Task: estimate the DFT-PBEsol result for NbRuRhAl in P4mm.
Answer: Θ_D (elastic) 432.0 K